Computed values

| Crystal | Space group | Theory | Volume [Å³/atom] |
|---|---|---|---|
| Au3InSb2 | I4/mmm, No. 139 | DFT (r2SCAN) | 23.1 |